Formula & Symmetry & System & Functional & Remark & Result \\
\hline
ZrSnPt2S8 & P-3m1 & - & HSE06+D3(BJ) & - & calculated largest E_g near the Fermi energy 1.234 eV; calculated energy gap between occupied and unoccupied states 1.234 eV \\
Fe5Co4 & I4/mmm & - & r2SCAN & - & DOS within ~0.2 eV of E_F 0.441 states/eV per atom; spin polarisation near the Fermi level -42.66 %; largest single-site spin moment (m_max) 3.019 Bohr magnetons \\
Lu2ZrO5 & Cmcm & (001) surface, 16.1 Å film & r2SCAN & - & IP 4.68 eV \\
CoNi3Cu2 & P4mm & - & PBEsol & - & polycrystalline shear wave velocity 3.088 km s⁻¹; elastic Debye temperature θ_D 467.1 K \\
NiCuTe & P4/nmm & (001) slab, film thickness 5.8 Å & r2SCAN & doubtful: the k-mesh, or the interpolation on it, may be too coarse & DOS within ~0.2 eV of E_F 0.849 states/eV per atom \\
ordered ZrGe1.5Si0.5N4 & Imm2 & neutral point defect V(N) (next to 3 Ge), supercell size: 28 atoms, reference: pure elements & HSE06 & doubtful: it includes the strain energy of another functional's geometry & E_form 1.50 eV \\
ordered Zr0.25Ti0.75N & I4/mmm & point defect C(N) (next to 4 Ti and 2 Zr), 1 out of 16 & r2SCAN & - & a 4.354 Å; unit-cell edge length c 8.667 Å; mean distance between the dopant and its 6 nearest neighbours 2.143 Å; change in average atomic volume 0.515 % \\
ordered Sc2Se1.5Te1.25S0.25 & Pm & - & HSE06+D3 & - & average distance between Te and its 3 nearest neighbours 2.894 Å; average distance between S and its 3 nearest neighbours 2.493 Å \\
ordered Hf0.5Zr0.5STe & P2/m & - & MACE-MPA-0+D3(BJ) (machine-learned potential) & - & bulk modulus 28 GPa \\
SnZnSSe & P3m1 & nanosheet, 2-layer & LDA & - & electron band mass 0.48 mₑ \\
HfSnGe2O8 & Cmmm & (010) surface, 9.9 Å film & r2SCAN & - & electron affinity χ 5.28 eV \\
Zr4N5 & - & (100)-oriented film, around 11 angstroms thick, outermost nitrogen swapped out for carbon & WC & - & DOS within ~0.2 eV of E_F 0.147 states/eV per atom \\